DFT results

1. SnGe3O8 (C2/m), +1% biaxial strain in the (001) plane, other dimensions held: PBE0@PBE calculated band gap 3.1 eV
2. In3Al3PAs5 (P3m1), -3% biaxial strain in the (0001) plane: PET-OMAD-S (machine-learned potential) volume 24 Å³/atom